Calculated properties

We ran DFT-r2SCAN on Nb5C4H (I4/m) and found that its volume per atom is 11.1 Å³/atom.